DFT results

Crystal	Space group	Case	Functional	Remark	Result
Cd7ZnTe8	P3m1	As substituting for Te (site 3 of 8), 1 in 24	r2SCAN	doubtful	theoretical widest gap in the density of states around EF 0.974 eV
trigonal Mg1 Se2 Te4 Zn5	P3m1, no. 156	neutral vacant Se site (Va(Se)) (site 2 of 2), supercell size: 36 atoms	WC	-	theoretical widest gap in the density of states around EF 1.250 eV; theoretical HOMO-LUMO gap 1.250 eV